1. MgHf2B6 in P6/mmm: PET-MAD-S 1.6 (machine-learned potential) (remark: without LO-TO splitting) top zone-centre optical mode 679 cm⁻¹